Calculated properties

1. adsorbed AlCl3 on β-Si3N4(0001) with surface densities of 6.0 nm⁻² OH and 6.0 nm⁻² NH, not dissociated, surface concentration 0.67E14 cm-2: ωB97M-V//r²SCAN+rVV10 (remark: not checked against measurements; the surface is metastable, as it has a lower form; a bond of the surface opens) E(adsorbate/surface) − E(surface) − ½E(Al2Cl6) -1.56 eV
2. amorphous In-Ga-O with In:Ga = 3:1, O atom (bonded to 2 In and 1 Ga; to 3 In and 1 Ga without the defect; 2.74 Å from the defect) at interstitial H (charge -1; as a hydroxyl; nearest metals Ga at 2.4 Å, Ga at 2.5 Å, In at 2.7 Å, Ga at 2.8 Å and In at 3.0 Å): LAK on r²SCAN geometries (remark: such values missed their lab check; a learned potential made the glass; it may ionize in a larger cell; metals trap two of the electrons, and in HSE06 such forms are almost never as stable as charge +1; includes a lasting rearrangement of the glass) NQCC C_Q for ¹⁷O -3.56 MHz
3. rutile TiO2 supercell (16 formula units) containing 2 interstitial H plus 1 Ca substituting for Ti, most stable configuration found, fully relaxed cell, P1 symmetry, parent rutile axes a ≤ b, monodomain response at 0 K and fixed strain: r²SCAN+rVV10 with PBEsol's Born charges and ε∞ (remark: this method missed its lab check; the rutile cell can't hold a distortion that may lower it; undoped rutile TiO2 comes out much too soft) minimum eigenvalue of the total (electronic + ionic) dielectric tensor 90.4, intermediate principal static dielectric constant 116, largest principal static dielectric constant 158
4. the Σ9 (7 7 10)/(-1 -1 14)[1-10] asymmetric tilt grain boundary in bcc Mo: DFT-r2SCAN (remark: not checked against measurements) separation energy 4.42 J m-2
5. monoclinic AlCu(111) surface (space group No. 12), outer planes as cut: AlCu/Cu/Al2/Cu2 at depths of 0.0/0.3/1.1/1.4 Å, axes: 12.1 × 4.1 × 6.9 Å: rev-vdW-DF2 (remark: not checked against measurements) WF 4.61 eV
6. cubic Ta (space group No. 229), [001] step on the (110) surface, single-layer height, without reconstruction: LDA on rescaled PBEsol geometries (remark: the same calculation in r2SCAN+rVV10 missed its lab check) isolated-step energy per unit length (extrapolated from terrace widths of 4.6 to 13.9 Å) 153.6 meV/Å
7. the gas-phase dissociation CHF=CF → C2F2 + H, parent molecule: 1,2-difluorovinyl radical: ωB97M-V//ωB97X-D3(BJ) (remark: not checked against measurements) energy required to break the bond at T = 0 K 2.67 eV
8. SiCl3 on Si-terminated tetragonal MoSi2(112) in the presence of preadsorbed fluorine (16.9 × 10¹⁴ atoms/cm²), periodic surface cell of 1.24 square nanometres: rev-vdW-DF2 (remark: the surface itself rearranges; the layer rearranges into a higher form than its reference, and a lower one may exist; may include a further rebuilding of the surface) shortest adsorbate-surface Si-Si bond length 2.41 Å, longest Cl-Si bond length in the adsorbate 2.04 Å
9. gaseous TaCl4(OPh): PBE0-D3(BJ) shortest Ta-Cl distance, centre to ligand 2.274 Å, longest Ta-Cl bond length, centre to ligand 2.328 Å, r(Ta-O) between the central atom and the ligand 1.859 Å, IAO atomic charge at the Ta center 1.40 e, q(Ta) of the central atom from Bader analysis 2.68 e
10. the gas-phase reaction TaH4 → TaH3 + H: a collision-limit estimate on ωB97M-V//PBE0-D3(BJ) (remark: not checked against measurements; spin-orbit coupling is treated only roughly) upper limit of log10 k∞ (k∞ in s⁻¹) at 200 °C -17.2, upper limit of log10 k∞ (k∞ in s⁻¹) at 300 °C -11.3, upper limit of log10 k∞ (k∞ in s⁻¹) at 400 °C -7.2
11. reaction in which water breaks the Si-Cl bond of aqueous SiCl2(OH)-Cl, associative mechanism, in pure water, 3 extra water molecules treated explicitly: DLPNO-CCSD(T)/CBS//B3LYP-D4 plus ωB97M-V/SMD solvation (remark: this method missed its lab check) Gibbs free energy barrier at 25 °C (largest rise from the reactants or any preceding minimum) 39.2 kJ mol⁻¹, base-10 logarithm of the per-bond Eyring rate (s⁻¹) in neat water at 25 °C 5.9
12. beta-Ga2O3 (space group C2/m), Co on Ga's site, charge -1, spin 3/2, on the Ga site with 6 O at a mean 2.00 Å, about Cs symmetry, nucleus: O with 3 Ga at 1.84 to 2.03 Å and 1 Co at 2.09 Å, 2.09 Å from the atom with the most spin, mean of 3 alike: DFT-HSE06 (remark: the sign means little, as η is near 1) quadrupolar coupling constant χ of oxygen-17 -3.24 MHz, nuclear quadrupole coupling asymmetry η 0.93
13. aqueous-phase scission of the silicon–germanium bond in SiH2(OH)-Ge(SiH3)3 (a molecular model for SiGe) by HF, 3 additional explicit water molecules, 1 M etchant, associative mechanism: ωB97M-V/SMD//B3LYP-D4 (remark: this method missed its lab check; the change with temperature is unreliable; ωB97M-V's barriers for Ge and SiGe are far above those from measured etch rates) Gibbs free energy barrier at 80 °C (largest rise from the reactants or any preceding minimum) 64.2 kJ mol⁻¹, decadic logarithm of the Eyring–Polanyi rate per bond in s⁻¹ at 80 °C with etchant at 1 mol dm⁻³ 3.4
14. Si at the [1-100](11-21) STGB in hcp Ru (tilt axis [1-100], boundary plane (11-21)), X_Ru substitutional at the GB, distance to GB plane 0.7 Å, one X atom per 0.84 nm²: DFT-r2SCAN (remark: this method missed its lab check) segregation energy relative to a substitutional site in bulk Ru (negative = favorable segregation) -0.76 eV
15. gas-phase abstraction reaction of MoOCl3 with SiH3 to give MoOCl2 and SiH3Cl: r²SCAN-D4//ωB97X-D3(BJ) (remark: the same calculation in ωB97M-V missed its lab check on transition metals' reaction enthalpies) ΔH of reaction at 298 K -97.8 kJ mol⁻¹
16. a free-standing (111) film of 5 cation layers cut from polar orthorhombic (Pca21) ZrO2, polar axis c, with 6 H2O taken up on each face per 46 Å² cell: PBEsol on r²SCAN+rVV10 geometries (remark: not checked against measurements; includes the effect of the field from its faces' net charge) slab energy in excess of the bulk crystal and free H2O at 0 K, divided by the total area of both surfaces -0.742 J m-2, relative energy ΔE taking the bulk m-phase (P21/c) and isolated H2O at 0 K as zero -159.8 meV per cation
17. wurtzite AlN (space group No. 186), substitutional Ta on the Al site (Ta_Al), zero charge, 2 unpaired e⁻, directional avg.: r²SCAN + T-matrix and Boltzmann transport (remark: this method missed its lab check; leaves out scattering by the defect's spin or reorientation) kL (300 K, defect conc. 1e17 cm⁻³) 340 W m-1 K-1, phonon heat conductivity for 1 × 10¹⁸ defects per cubic centimetre at room temperature 316 W m-1 K-1, phononic thermal conductivity at room temperature with 1 × 10¹⁹ defects per cubic centimetre 236 W m-1 K-1, lattice thermal conductivity κL (300 K, 1e20 defects/cm³) 104 W m-1 K-1, 300 K lattice thermal conductivity at a defect density of 1E21 cm-3 26.9 W m-1 K-1
18. cubic Cu (space group No. 225), Mo_Cu + N_i defect complex, 108 atoms in the defect-free supercell: RPBE on rescaled r²SCAN geometries (remark: not checked against measurements; only an order of magnitude, with no vibrational entropy) log10 of the equilibrium association constant K = [XY]/([X][Y]) in dilute solution at 100 °C (pair and free-solute concentrations per host atom) 19.8, log10 of the equilibrium association constant K = [XY]/([X][Y]) in dilute solution at 400 °C (pair and free-solute concentrations per host atom) 11.3
19. Dy/Ta co-substituted rutile TiO2 (1 Dy and 1 Ta per 8 f.u., each replacing one Ti), lowest-energy arrangement identified, zero stress, space group Cm (No. 8): r²SCAN+rVV10 (remark: not checked against measurements) mean bond distance around Ti 1.943 Å, shortest Ti bond length 1.820 Å, effective coordination number (ECoN) of Ti 5.5, max. Ti displacement from ideal site 0.28 Å, mean bond distance around Dy 2.194 Å, shortest Dy bond length 2.162 Å
20. perovskite SrTiO3 with 3 Ba for Sr in 4 formula units, lowest arrangement found, (001) film clamped to the lattice of SrMoO3, space group Pm, pseudocubic axes a ≤ b: r²SCAN+rVV10 (remark: this method missed its lab check; for one orientation of the dopants; the cell is polar, so this may be a frozen ferroelectric's response; r2SCAN+rVV10 missed a lab check of how strain shifts anatase's soft mode; omits the quantum motion that keeps real SrTiO3 non-polar) frequency of the soft mode polarized along a 132 cm^-1, frequency of the b-polarised soft phonon 132 cm^-1, soft-mode frequency (E ∥ c) 168 cm^-1, soft-mode fraction of the ionic dielectric tensor component ε_ion,aa 0.12, relative weight of the soft mode in the phonon part of the permittivity (E ∥ b) 0.12, soft-mode fraction of the ionic dielectric constant along c 0.29
21. a free-standing (11-20) film of 10 cation layers cut from wurtzite (P63mc) ZnO, with 1 × (3 O replaced by 2 N) on each face per 29 Å² cell: r²SCAN+rVV10 (remark: not checked against measurements) interlayer relaxation between cation layers 1 and 2 relative to the bulk (numbered from the surface, averaged over both faces) -5.2 %, interlayer relaxation between cation layers 2 and 3 relative to the bulk (numbered from the surface, averaged over both faces) -10.9 %, interlayer relaxation between cation layers 3 and 4 relative to the bulk (numbered from the surface, averaged over both faces) 3.8 %, interlayer relaxation between cation layers 4 and 5 relative to the bulk (numbered from the surface, averaged over both faces) -1.9 %, interlayer relaxation between cation layers 5 and 6 relative to the bulk (numbered from the surface, averaged over both faces) 1.2 %
22. rutile GeO2, substitutional Sn on the Ge site (Sn_Ge), uncharged: DFT-PBEsol on-site force constant of Sn along the softest direction 22.9 eV/Å², Sn self-force constant in the principal direction of intermediate stiffness 28.5 eV/Å², maximum principal value of the onsite force-constant tensor Φii of the tin atom 41.9 eV/Å²
23. the aqueous oxidation of the Ge-H bond of GeH2(SiH3)-H (a cluster model of SiGe) by peracetic acid, 3 further explicit waters, etchant at 1 mol/L, one-step oxidation: ωB97M-V/SMD//B3LYP-D4 (remark: this method missed its lab check) electronic energy change on forming the reactant complex from the isolated reactants -27.6 kJ mol⁻¹, electronic energy of the exit-channel complex relative to the separated-reactant asymptote -397.9 kJ mol⁻¹
24. Al2SiO5-on-GaN heterostructure with (0001) substrate orientation, Si atom (bonded to 4 O at 1.58 to 1.69 Å; 2.9 Å into the amorphous Al2SiO5 from the interface at the N face (000-1) of GaN) in a stack: PBEsol ΔSCF on HSE06 geometries (remark: atoms' shifts narrowly missed their lab check; one small model of the interface; the frozen core made Si's shifts 12% too large in test molecules) Si 2p CLS vs. mean BE inside a-Al2SiO5 0.36 eV, Si 2p XPS shift (initial-state part, referenced to the average peak position inside the amorphous Al2SiO5 film) 0.48 eV, electronic relaxation contribution to the Si 2p BE shift from the average over interior silicon atoms of the amorphous Al2SiO5 -0.12 eV